Simulation summary

Compound; Symmetry; System; Method; Remark; Result
interstitial Ga solute atom in hydrogenated amorphous silicon carbonitride SiCN:H (21% H); -; charge +3, Fermi level at mid-gap, mean over cells' lowest sites; r2SCAN+rVV10 on r2SCAN geometries; "not checked against measurements; the glass is a bond-switching model; the guest binds to a flaw of the glass in some cells; the glass settled further in some cells"; "solution energy relative to bulk Ga 2.59 eV; solution energy relative to a free gallium atom -0.44 eV"
SiOCH model surface of methylated a-SiO2 (2.8 Si-CH3/nm², 1.4 OH/nm²); -; "reaction O-H* + Ru(tmm)(CO)3 → O-Ru(CO)3(tmm·H)* (Ru(tmm)(CO)3 = tricarbonyl(trimethylenemethane)ruthenium) at a full inhibitor layer of benzoic acid (bound by PhCOOH + OH* → C7H5O2* + H2O; 0.7 per nm²), 1.45 nm² cell, gas at 10 Pa"; transition-state theory on r2SCAN+rVV10; "not checked against measurements; one patch of a glass that a learned potential made; the slab may have a lower form; with estimated vibrations"; "log10 of the prefactor of the reaction from the adsorbed state in s⁻¹ at 250 °C 13.1; log k (base 10, k in s⁻¹) for the surface reaction from the adsorbed state at 250 °C -4.7"
amorphous InGaZnO4; -; "O atom (neighbours Ga at 1.87 Å (which has 4 O), Zn at 1.90 Å (3 O), Zn at 1.99 Å (4 O), In at 2.36 Å (5 O); 2.94 Å from the defect) at an O vacancy (charge +2; the missing O was bonded to 1 Ga and 2 Zn; nearest metals Zn at 2.6 Å, Zn at 2.8 Å, Zn at 2.9 Å, Ga at 2.9 Å and Ga at 3.5 Å)"; r²SCAN; "not checked against measurements; a learned potential made the glass; without the cell's charged background, about 0.2 eV higher per unit of positive charge; with the core hole its sign may differ"; "O 1s binding energy shift without final-state effects, relative to the O average in the defect-free film 0.84 eV; defect-induced initial-state shift in the O 1s binding energy of the same atom 0.71 eV"
4H-SiC; -; As_{Si}–O_{C}, 4H polytype, charge +1, on the C site with 4 Si at 1.88 to 1.90 Å and the Si site with 4 C at 1.88 to 1.89 Å, atom: O with 3 Si at 1.78 to 1.83 Å, part of the defect; r²SCAN; -; O Bader charge q (ground state) -1.71 e
bare W(110); -; "(cyclopentadienyl)tris(dimethylamido)hafnium adsorbed on a full inhibitor layer of trimethoxy(phenyl)silane (bound by SiPh(OMe)3 → SiC9H13O3* + ½ H2; 1.3 per nm²), 1.48 nm² cell, gas at 10 Pa"; transition-state theory on r2SCAN+rVV10; "not checked against measurements; with estimated vibrations"; log10 of the equilibrium fractional coverage by the intact molecule at 250 °C, ignoring reactions -4.8
gas-phase dissociative ionization e⁻ + Al(C5Me5)Me2 → AlMe2 + C5Me5⁺ + 2 e⁻; -; -; PBE0-D3(BJ)//ωB97X-D3(BJ); not checked against measurements; thermochemical threshold E_th(0 K) 9.84 eV
reaction Ni(dmap)* → Ni(CH3N(CH3)CH2C(CH3)O)* + H* on Ni(111); -; dmap: 1-dimethylamino-2-propoxide; harmonic transition-state theory on RPBE//rev-vdW-DF2; -; "200 °C forward rate constant, log10(k/s⁻¹) 4.9; 300 °C forward rate constant, log10(k/s⁻¹) 6.4; 400 °C forward rate constant, log10(k/s⁻¹) 7.5; 300 °C reverse rate constant per site at unit coverages, log10(k/s⁻¹) 4.5"
Br-covered Si(100) at 6.8 Br atoms/nm², starting from the clean p(2×2) buckled-dimer surface; -; reaction HBr(g) → Br(surface) + 1/2 H2(g), 1.18 nm² cell; r2SCAN+rVV10; this method missed its lab check on metals; mean energy of reaction for building up this coverage from zero -1.94 eV
free-standing Hf0.5Zr0.5O2 slab (parent phase: tetragonal P42/nmc, orientation: (001), cation layers: 6); -; indexed on a 3.6 × 3.6 × 5.2 Å cell, Hf and Zr in alternate planes, with 1 NH3 taken up on each face per 26 Å² cell; PBEsol on r2SCAN+rVV10 geometries; not checked against measurements; relative energy of the parent bulk polymorph, referenced to bulk monoclinic P21/c 106.7 meV per cation
C substituting for Si at the coincidence interface of Si-terminated CoSi2(111) with β-Si3N4(0001); -; substituting on the most open Si site, one solute atom per 0.49 nm², matched at 4:1 surface cells, rotated by 0°, Si3N4 strained by -1.2% and -1.2%; r²SCAN; "not checked against measurements; an idealized interface, with no sites tried inside the Si3N4"; solute binding energy relative to a substitutional site in bulk CoSi2, negative if bound 0.28 eV
the intermediate in the aqueous cleavage of the Si-O bond of Si(NHSiH3)2(OH)-OSiH3 (a cluster model of silicon oxynitride) by OH⁻; -; "3 further explicit waters, etchant at 1 mol/L, associative path; at this point: adduct"; B3LYP-D4/C-PCM; -; interatomic distance r(Si-O) for the bond to the departing group 1.783 Å
polar orthorhombic Hf0.5Zr0.5O2 (space group Pca2₁); -; clamped to the polar phase's (001) plane at -2% biaxial strain, in its own lowest orientation, one quasi-random Hf16Zr16O64 cell; r2SCAN+rVV10; not checked against measurements; "pseudocubic lattice parameter, shortest axis 4.939 Å; intermediate pseudocubic lattice parameter 5.145 Å; largest pseudocubic lattice parameter 5.268 Å"
zinc-blende GaSb; F-43m; Ge_{Sb}, charge -1, no free-carrier scattering, 1e20 defects/cm³; r2SCAN + T-matrix and Boltzmann transport; "this method missed its lab check on dopants that give free carriers; the defect's scattering is probably a little low"; "k_L (T = 200 K) 47.3 W m-1 K-1; k_L (T = 400 K) 22.8 W m-1 K-1; k_L (T = 600 K) 14.3 W m-1 K-1"
Pt2Si; I4/mmm; Pt vacancy; r²SCAN; -; Ω_rel (supercell size: 96 sites) -5.8 Å³
Si at the Σ9 (221)[1-10] symmetric tilt boundary in face-centred cubic Rh; -; substituting for Rh, 4.62 solute atoms per nm²; r²SCAN; -; "shortest Si-Rh contact 2.33 Å; shortest silicon-silicon distance 2.69 Å; Q_Bader of solute Si 1.15 e; additional expansion perpendicular to the boundary plane vs. the clean boundary -0.25 Å"
single adsorbed platinum atom on bare (0001)-oriented theta-TaN terminated by its tantalum plane; -; -; RPBE; the same calculation in r2SCAN+rVV10 missed its lab check on metal adatoms; energy change on adsorbing an isolated atom on the surface (negative if bound) -6.492 eV
clean NiSi(010) surface (indexed in Pnma with b as the shortest axis); -; O atom (bonded to C, and to Si of the surface) of intact adsorbed acetic acid, coverage 0.89 per nm²; PBEsol ΔSCF on r2SCAN+rVV10 geometries; "its lab check passed, but had no case like this; the thin slab distorts; the surface is metastable, as it has a lower form; at best metastable, as a reacted form is lower"; Fermi-referenced O 1s XPS binding energy calibrated to a single measured peak 531.75 eV
MoOCl4 adsorbed on fluorinated monoclinic HfO2(-111), with 18.3 F per nm²; -; coverage 0.76 per nm², intact; rev-vdW-DF2//r2SCAN+rVV10; "not checked against measurements; the surface is metastable, as it has a lower form"; binding energy to the surface (negative if bound) -0.56 eV
C; Fd-3m; in shear on (111) along [1-10], other stresses relaxed; r²SCAN; this method missed its lab check; "theoretical strength in shear τ_th (first local maximum of the Cauchy stress) 108.8 GPa; ratio of ideal shear strength to shear modulus 0.207"
NH3 adsorbed on freestanding monolayer h-BN; -; coverage 0.74 per nm², intact; RPA+rSE@PBEsol//r2SCAN+rVV10; not checked against measurements; binding energy to the surface (negative if bound) -0.13 eV
anatase-phase TiO2 with 1 Ti replaced by Sc and 1 O replaced by F in a cell of 8 formula units; -; lowest arrangement found, stress-free, space group Cmm2, the ideal anatase cell's axes a ≤ b; DFT-LDA; the same calculation in PBEsol on the r2SCAN+rVV10 structure missed its lab check; "ε_∞ along a 5.95; electronic dielectric constant ε_∞ along b 6.42; high-frequency dielectric constant along c 5.79"
surface reaction AlH2F_ads → AlH2_ads + F_ads on RhAl(110), Al/Rh termination; -; -; harmonic transition-state theory on RPBE//rev-vdW-DF2; the saddle has no imaginary mode on a rigid slab; "200 °C forward rate constant, log10(k/s⁻¹) -4.7; 300 °C forward rate constant, log10(k/s⁻¹) -1.8; 400 °C forward rate constant, log10(k/s⁻¹) 0.2; 300 °C reverse rate constant per site at unit coverages, log10(k/s⁻¹) 8.8; reactive sticking coefficient at 300 °C (log10) 0.0"
a-Ga2O3; -; O atom (bonded to 3 Ga at 1.86 to 1.91 Å) (the higher in coupling of 2 such), defect-free, quenched sample 2; HSE06 on r2SCAN geometries; "such values missed their lab check; a learned potential made the glass"; nuclear quadrupole coupling constant C_Q of ¹⁷O 6.22 MHz
the gas-phase dissociative ionization e⁻ + InH2(NHMe) → InH2⁺ + NHMe + 2 e⁻; -; -; CCSD(T)//ωB97X-D3(BJ); not checked against measurements; thermochemical threshold E_th(0 K) 9.71 eV
gaseous WO2(OMe); -; name: methoxodioxotungsten; ωB97X-D3(BJ); -; "net Hirshfeld charge on the W atom 0.81 e; Hirshfeld charge of each terminal oxygen attached directly to the central tungsten -0.36 e; Hirshfeld partial charge on the methoxido ligand -0.08 e; spin population (Hirshfeld) of the tungsten atom 0.98; Hirshfeld spin on each terminal O bound directly to the central W 0; Hirshfeld spin density on the methoxy group 0.01"
a-In–Ga–Zn–O with cation ratio In:Ga:Zn = 4:1:1; -; O atom (neighbours In at 2.06 Å (which has 5 O), In at 2.09 Å (5 O), In at 2.11 Å (5 O)), defect-free, quenched sample 1; LAK ΔSCF on r2SCAN geometries; "not checked against measurements; a learned potential made the glass"; ΔBE(O 1s) relative to the O mean in the defect-free film -0.47 eV
gas-phase dissociative ionization e⁻ + SnMe2(SiH3) → SnMe(SiH3)⁺ (rearranged) + CH3 + 2 e⁻; -; -; B2GP-PLYP-D3(BJ)//ωB97X-D3(BJ); not checked against measurements; thermochemical threshold E_th(0 K) 8.79 eV
the aqueous oxidation of the Si-As bond of SiH2(OH)-AsH2 (a cluster model of arsenic-doped silicon) by HO2⁻; -; 3 further explicit waters, etchant at 1 mol/L, multistep oxidation; PBE0-D3(BJ)/SMD//B3LYP-D4; this method missed its lab check; "ΔG‡(25 °C, largest rise from reactants or any earlier minimum) 41.9 kJ mol⁻¹; decadic logarithm of the Eyring–Polanyi rate per bond in s⁻¹ at 25 °C with etchant at 1 mol dm⁻³ 5.5"
antipolar orthorhombic Pbca HfO2 with a cerium cation fraction of 12.5%; -; stress-free, one quasi-random Hf28Ce4O64 cell; r2SCAN+rVV10; -; cell volume per cation 33.90 Å³
F_Se in free-standing monolayer Janus 2H-MoSSe; -; -; rev-vdW-DF2; such values missed their lab check; "(+/0) donor level above the valence band 0.80 eV; (+/0) donor level below the conduction band 0.81 eV; position of the +1/0 defect transition level relative to E_vac -5.06 eV; (0/-) acceptor level above the valence band 1.82 eV; (0/-) acceptor level below the conduction band -0.21 eV; position of the 0/-1 defect transition level relative to E_vac -4.04 eV"
H interstitial near the Si3N4–Si(001) interface; -; 0.3 Å into the Si from interface 2, bonded to 1 N at charge +1, bonded to 1 N at charge -1; HSE; "one site in one model; the H stays a proton, with its electrons on the stack's own atoms; this method missed its lab check; includes rebonding"; "vertical charge transition level above the Si VBM (charge 0 → +1) 0.26 eV; Franck-Condon relaxation energy in charge state +1 after the vertical transition from 0 0.59 eV; offset ΔQ of the potential energy minima in the configuration coordinate diagram, +1/0 5.6 amu^½ Å"
rutile TiO2 with 6 Hf for Ti in 8 formula units; -; one quasi-random cell, stress-free, space group Cm; DD-PBE0 on r2SCAN+rVV10 geometries; not checked against measurements; calculated energy gap 4.5 eV